DFT results

the reaction Si3H8* → SiH3SiH2* + SiH3* on Si-terminated CoSi2(111) precovered with 6.3 CH2CHCH2 per nm², 1.12 nm² cell by r2SCAN+rVV10//rev-vdW-DF2 (remark: not checked against measurements; the surface itself rearranges; the layer rearranges into a higher form than its reference, and a lower one may exist; the search may have missed a lower arrangement of the layer) → reaction energy with each species adsorbed separately 1.41 eV